DFT results

Calculations on ordered Ga₀.₅Al₀.₅As₀.₅Sb₀.₅ (P3m1) with LDA yield a lowest optical phonon frequency at Γ (imaginary shown as negative) of 49.29 cm⁻¹. Calculations on Al₆N₅P (P31m) with r2SCAN yield a cell length a of 5.596 Å, a c of 5.160 Å, a ρ of 3.119 g cm⁻³, an average nearest-neighbor distance of 1.927 Å, a min. Al–1NN distance of 1.870 Å and a d_max from Al to its first coordination shell of 1.985 Å. With HSEsol, we obtain for Au₂CaSe₂ (P3̄m1) an average volume per atom of 23.3 Å3/atom. With PBEsol, we obtain for AgCoZr₄ (P4/mmm) (remark: without LO-TO splitting) a highest phonon wavenumber at q = 0 (without LO–TO splitting) of 223 cm⁻¹. Calculations on HfP₂Pd₂ (P3̄m1) with PBEsol (remark: without LO-TO splitting) yield a highest phonon wavenumber at q = 0 (without LO–TO splitting) of 332 cm⁻¹. With BEEF-vdW, we obtain for La2OCl (R-3m) an E_f of -2.26 eV/atom. With r2SCAN, we obtain for Zr3Ti3Mn2CoPd3 (Cmm2) an E_f of -0.36 eV/atom. With AM05+SOC, we obtain for FeNb₃ (Fm3̄m) (using the Nb₃Ru cell parameters) a magnetization M of 0.00 μB per atom. With PBEsol, we obtain for CsF₄TlZn (I4mm) (uniaxial strain ∥ [001]: +3%, transverse dimensions constant) a lowest optical phonon frequency at Γ (imaginary shown as negative) of 29.12 cm⁻¹, a one-third of the trace of the high-frequency dielectric tensor of 2.901, a direction-averaged n(0) of 1.703 and a birefringence Δn (n_e − n_o) of -0.056. Calculations on AuCu (I4₁/amd) with r²SCAN+D3(BJ)-ATM yield a density of states within about 0.2 eV of the Fermi energy of 0.270 states/eV per atom and a mean carrier speed at the Fermi energy of 11.84 10⁵ m/s. Calculations on Al₃CuPtRh (Pmm2) with PET-OMAD-S (machine-learned potential) yield an average volume per atom of 16.0 Å3/atom. Calculations on Zr8CN (Fm-3m) with SevenNet-l3i5 (machine-learned potential) yield a Hill shear modulus of 37.60 GPa, a polycrystalline Young's modulus (Hill) of 102.1 GPa, an elastic constant C11 of 190.8 GPa, an elastic constant C12 of 83.54 GPa, an elastic constant C44 of 29.54 GPa and a Poisson's ratio (Hill) of 0.357. With r2SCAN, we obtain for As₂GaIn₅P₄ (P3m1) a hole effective mass m_h* harmonically averaged over directions of 0.131 m_e. With MS2, we obtain for MnPtRhSc (F4̄3m) an average volume per atom of 15.6 Å3/atom. With BEEF-vdW, we obtain for FeB-type SiTi (under biaxial strain of +1% in the (001) plane, other dimensions fixed) a density of states within about 0.2 eV of the Fermi energy of 0.321 states/eV per atom, an E_strained − E_unstrained of 2.889 meV atom⁻¹ and an average in-plane stress (σ_xx + σ_yy)/2 (tensile > 0) of 3.427 GPa. With PBEsol, we obtain for CuTaTiW (F4̄3m) a lowest optical phonon frequency at Γ (imaginary shown as negative) of 166.5 cm⁻¹, an electron-phonon coupling parameter of 0.506 and an average distance an electron travels between collisions at 300 K of 3.576 nm.